## wurtzite Al0.67Sc0.33N(0001) thin-film capacitor with its top and bottom Pt(111) electrodes shorted together, 8 cation planes thick, ordered alloy with zigzag chains of the rarer cation, fcc Pt strained to fit the film, abrupt single-domain model, polarized from bottom to top, with one added H atom in the layer of cation plane 4 from the bottom, one per 55 Å², neutral cell, planes counted from the interface that the polarization points away from
r²SCAN+rVV10 results
remark: not checked against measurements
defect-induced band shift relative to the Fermi level in cation plane 7: -0.27 eV
defect-induced band shift relative to the Fermi level in cation plane 8: -0.12 eV